Calculated properties

rearranged form of amorphous Si3N4 with NH2 and NH, one impact of a neutral 25 eV Cl atom, incident along the normal, on a line that passes 1.12 Å from N 4.2 Å below the top and 0.41 Å from Si 5.2 Å below the top, slab at 0 K; r2SCAN molecular dynamics (remark: not checked against measurements; one trajectory, not a mean; a learned potential made the glass); relaxed depth d of the Cl that remains, measured down from the host's highest atom: 1.3 Å; distance from the Cl that stays to the nearest H atom (after relaxing): 2.25 Å; N_broken, slab bonds still broken between remaining atoms after relaxing: 0.00; bond formation count in the slab between the remaining atoms, after relaxing: 0.00